Computed values

* Na3Sr2CaSb2Bi (Amm2), (010) surface, 20.9 Å film: AM05 (remark: doubtful: it includes the strain energy of another functional's geometry) γ_surf 0.68 J/m^2